GFN1-xTB (tight binding) run on zincblende Si0.5Ge0.5 [#216] finished: energy per atom referenced to the Cc structure = 13.31 meV/atom